Task: estimate the ωB97M-V/SMD//B3LYP-D4 result for H3O⁺-assisted Si–O bond cleavage by H3PO4 in the low-k organosilicate cluster model Si(OSiH3)2(CH3)-OSiH3 in aqueous solution (1 M pre-complexed etchant, +3 explicit H2O, direct reaction, no adduct formed) (remark: this method missed its lab check).
Answer: electronic energy of the transition state relative to the separated reactants (Si-O forms, Si-O breaks and 2 H transfers) 8.7 kJ/mol

Task: estimate the ωB97M-V/SMD//B3LYP-D4 result for the aqueous cleavage of the Si-H bond of Si(OSiH3)(SiH3)2-H (a cluster model of silicon's native oxide) by acid hydrolysis with H3O⁺ (direct mechanism with no adduct intermediate, 3 additional explicit waters, etchant concentration 1 mol/L) (remark: this method missed its lab check; a structure keeps a stray imaginary mode; probably too high, as the hydronium must stay beside the bond).
Answer: relative electronic energy of the TS (Si-O formation, Si-H cleavage, 3 H transfers) vs. separated reactants 70.3 kJ mol⁻¹